| crystal | case | functional | remark | result |
|---|---|---|---|---|
| a-InGaZnO4 at a low density of 5.53 g/cm³ | Zn atom (neighbours O at 1.88 and 1.98 Å; H at 1.60 Å; nearest metal In at 2.74 Å; 1.6 Å from the defect) at an O vacancy holding one H (charge 0; as H on metal; the missing O was bonded to 2 In, 1 Ga and 1 Zn; nearest metals Zn at 1.6 Å, In at 2.1 Å, In at 2.7 Å, Ga at 3.2 Å and Zn at 3.5 Å) | HSE06 on r2SCAN geometries | not checked against measurements; a learned potential made the glass; the isotropic part lacks core polarization; this form is never the stable one in HSE06 | A_iso(⁶⁷Zn) -52.3 MHz; smallest-magnitude ⁶⁷Zn A-tensor principal component -40.1 MHz; principal ⁶⁷Zn HFCC (middle in magnitude) -52.5 MHz; ⁶⁷Zn HFC tensor principal value of greatest magnitude -64.2 MHz |
| β-gallium oxide | Li atom occupying a Ga lattice site (LiGa), on the Ga site with 6 O neighbours at a mean 2.00 Å, net spin 1 μB at charge -1 and 0 μB at charge -2, in a metastable form at charge -1 | DFT-HSE06 | such values missed their lab check | emission linewidth at 0 K for electron capture by the -1 charge state 0.62 eV |
| P21/c monoclinic ZrO2 with cation-site La (6.25%) and anion-site F (3.12%) | stress-free, one quasi-random Zr30La2O62F2 cell | DFT-r2SCAN | not checked against measurements | ⟨ε∞⟩ 4.76 |
| amorphous SiO2 with 4.1 OH per nm² | tetrakis(dimethylamido)zirconium adsorbed on a full inhibitor layer of (dimethylamino)trimethylsilane (bound by SiMe3(NMe2) + H* → SiC3H9* + C2H7N; 2.8 per nm²), 1.45 nm² cell | r2SCAN+rVV10 | not checked against measurements; one patch of a glass that a learned potential made; the slab has a lower form | energy of molecular adsorption, with negative values meaning bound -0.74 eV |
| a-InGaZnO (In:Ga:Zn = 1:4:1) | O atom (of a hydroxyl; neighbours Ga at 2.01 Å (which has 5 O), Ga at 2.11 Å (6 O), In at 2.25 Å (5 O); H at 0.991 Å; 0.99 Å from the defect) at an O vacancy holding two H (charge +2; as one H on metal and a hydroxyl; the missing O was bonded to 3 Ga; nearest metals Ga at 1.8 Å, Ga at 2.4 Å, Ga at 2.8 Å, Ga at 2.9 Å and Ga at 3.1 Å) | DFT-r2SCAN | such values missed their lab check; a learned potential made the glass | ¹⁷O QCC (C_Q) -3.94 MHz; η (EFG) 0.65 |
| clean TiN (100) facet | tricarbonyl(trimethylenemethane)ruthenium adsorbed on a full inhibitor layer of 1,2,4-triazole (bound by triazole → C2H2N3* + ½ H2; 5.6 per nm²), 1.78 nm² cell, gas at 10 Pa | transition-state theory on rev-vdW-DF2//r2SCAN+rVV10 | not checked against measurements; with estimated vibrations | log10 θeq of the intact molecule at 250 °C, neglecting reactions -9.3 |
| a-TiO2 with an OH site density of 4.1 sites/nm² | MoOF4 adsorbed, 1.46 nm² cell | r2SCAN+rVV10 | one patch of a glass that a learned potential made | adsorption-induced dipole moment per cell, positive if its positive end points away from the surface -0.20 e Å; vibrational zero-point term in the adsorption energy 0.06 eV; harmonic adsorption entropy at 250 °C and 1 bar -193 J/(mol K) |
| zinc- and hafnium-codoped wurtzite GaN, with 25% and 25% of cation sites occupied, respectively | stress-free, one quasi-random Ga24Zn12Hf12N48 cell, single domain | DFT-r2SCAN | not checked against measurements | piezoelectric stress constant e33 2.29 C/m²; piezoelectric stress constant e31 -0.45 C/m²; piezoelectric stress constant e15 -0.24 C/m²; substrate-clamped piezoelectric coefficient (e31,f) -1.75 C/m² |
| bare Cu(111) versus amorphous SiO2 with 4.1 OH per nm² | initial uptake of tetrakis(ethylmethylamido)hafnium after the inhibitor 3-hexyne (100 Pa; a layer with a one-molecule gap in each cell wherever it stays), precursor at 10 Pa | transition-state theory on rev-vdW-DF2//r2SCAN+rVV10 (no better than guessing on published processes) | this method missed its lab check on sticking probabilities; first steps on ideal surfaces, not a film's selectivity; one patch of a glass that a learned potential made; the slab has a lower form; this approach missed its lab check on selectivity; uptake on Cu(111) is rough; uptake on SiO2 may be too high | log10 of the relative uptake rate on Cu(111) versus SiO2 at 150 °C 0.0; log10 of the relative uptake rate on Cu(111) versus SiO2 at 250 °C -11.1; log10 of the relative uptake rate on Cu(111) versus SiO2 at 350 °C -1.5 |
| bare C54-TiSi2(001) versus amorphous HfO2 with 6.7 OH per nm² | initial uptake of MoO2Cl2 after the inhibitor butanethiol (100 Pa; a layer with a one-molecule gap in each cell wherever it stays), precursor at 10 Pa | transition-state theory on optB88-vdW//r2SCAN+rVV10 (no better than guessing on published processes) | r2SCAN+rVV10 missed its lab check on sticking probabilities; first steps on ideal surfaces, not a film's selectivity; one patch of a glass that a learned potential made; the slab has a lower form; this approach missed its lab check on selectivity; uptake on TiSi2(001) is rough | decimal log of the ratio of uptake rates on TiSi2(001) and on HfO2 at 250 °C 0.1 |
| tetragonal (P42/nmc) ZrO2 with La on 12.5% of the cation sites and compensating vacancies on 3.12% of the O sites | clamped to the polar phase's (111) plane at +2% biaxial strain, in its own lowest orientation, one quasi-random Zr28La4O62 cell | DFT-r2SCAN | the same calculation in r2SCAN+rVV10 missed its lab check; the tetragonal cell is distorted, and is tetragonal only on average | average low-frequency dielectric constant at constant strain 29.0; static permittivity normal to the film at fixed strain, with its fourfold axis at about 55° to the film's normal 26.0; minimum principal value of the static relative permittivity tensor at fixed strain 22.4; middle eigenvalue of the static dielectric tensor at fixed strain 30.6; ε_max^S (static, largest principal value) 34.1 |
| Mo(110)-(2×1) with 0.5 ML of O in threefold hollow sites | surface O atom (bonded to 3 Mo, and to Si of the adsorbate; 0.3 Å above the adsorbate-free surface's top heavy atom) beside reacted SiCl4 (split into Cl3Si (on O) and Cl (on Mo)), coverage 0.89 per nm² | r2SCAN ΔSCF on r2SCAN+rVV10 geometries | its lab check passed, but had no case like this; other products may be lower | oxygen 1s electron binding energy below the Fermi level after calibration against a single experimental peak 531.92 eV |